ωB97M-V with measured sublimation enthalpies predicts that the reaction Ru(C2H5)Cp(CO)2(g) + 19/3 O3(g) → Ru(s) + 7 CO2(g) + 2 CO(g) + 5 H2O(g) (remark: this method missed its lab check) has a 298 K reaction enthalpy of -52.61 eV.
ωB97M(2) with measured sublimation enthalpies gives the reaction MoO2(acac)2(g) + 2 Si2H6(g) → Mo(s) + 2 CH3CCC(CH3)O(g) + 4 SiO(g) + 7 H2(g) (acac: acetylacetonate) (remark: the same calculation in ωB97M-V missed its lab check) a 298 K reaction enthalpy of 8.24 eV.
ωB97M(2) with measured sublimation enthalpies and rev-vdW-DF2's formation energy of the solid gives the reaction Ti(CH3CH(CH3)O)4(g) + 1/2 [AlI3]2(g) + 7/2 H2(g) → TiAl(s) + 4 CH3CH(CH3)OH(g) + 3 HI(g) (remark: the same calculation in ωB97M-V missed its lab check) a 298 K reaction enthalpy of 6.59 eV.
ωB97M(2) with measured sublimation enthalpies and rev-vdW-DF2's formation energy of the solid gives the reaction 3 Ir(acac)3(g) + 10 SiH3Cl(g) → Ir3Si5(s) + 9/2 CH3CHCH2(g) + 5 SiCl2(g) + 9 CH2CO(g) + 9/2 C2H4(g) + 9/2 CO2(g) + 15 H2(g) (acac: acetylacetonate) (remark: the same calculation in ωB97M-V missed its lab check) a 298 K reaction enthalpy of 16.96 eV.
ωB97M-V with measured sublimation enthalpies gives the reaction Rh(C2H4)2(acac)(g) + 19/4 O2(g) → Rh(s) + 2 C2H4(g) + 3 CO2(g) + 2 CO(g) + 7/2 H2O(g) (acac: acetylacetonate) (remark: this method missed its lab check) a 298 K reaction enthalpy of -19.36 eV.
ωB97M(2) with measured sublimation enthalpies and rev-vdW-DF2's formation energy of the solid predicts that the reaction NiCp(NO)(g) + 4 SiH3Cl(g) → NiSi2(s) + 1/3 CpH(g) + 2 SiCl2(g) + 2/3 C2H2(g) + HCN(g) + CO(g) + 19/3 H2(g) (remark: the same calculation in ωB97M-V missed its lab check) has a 298 K reaction enthalpy of 2.75 eV.
ωB97M-V with measured sublimation enthalpies gives the reaction Ni(tmeda)Cl2(g) + 2 Al(C2H5)3(g) → Ni(s) + 2 Al(C2H5)2Cl(g) + tmeda(g) + C2H4(g) + C2H6(g) (tmeda: tetramethylethylenediamine) (remark: this method missed its lab check) a 298 K reaction enthalpy of -1.15 eV.
ωB97M-V with measured sublimation enthalpies and rev-vdW-DF2's formation energy of the solid gives the reaction Mo((CH3)3CN)2(N(CH3)2)2(g) + 2 SiH4(g) → MoSi2(s) + 2 CH3C(CH2)CH3(g) + 2 CH3NCH2(g) + 6 H2(g) + N2(g) (remark: this method missed its lab check) a 298 K reaction enthalpy of -0.05 eV.
ωB97M-V with measured sublimation enthalpies and rev-vdW-DF2's formation energy of the solid gives the reaction Ti(N(CH3)2)2Cl2(g) + 3 SiH4(g) → TiSi2(s) + 2 CH3NCH2(g) + SiCl2(g) + 7 H2(g) (remark: this method missed its lab check) a 298 K reaction enthalpy of 2.87 eV.
ωB97M-V with measured sublimation enthalpies predicts that the reaction Ir(CH2CHCHCH2)Cp(g) + 2 HCHO(g) → Ir(s) + 9/2 C2H2(g) + 2 CO(g) + 3 H2(g) (remark: this method missed its lab check) has a 298 K reaction enthalpy of 8.30 eV.
ωB97M-V with measured sublimation enthalpies and rev-vdW-DF2's formation energy of the solid predicts that the reaction Cu(acac)2(g) + 4 Al(CH3)3(g) → CuAl2(s) + 2 Al(acac)(CH3)2(g) + 8/3 CH3CCH(g) + 20/3 H2(g) (acac: acetylacetonate) (remark: this method missed its lab check) has a 298 K reaction enthalpy of 1.70 eV.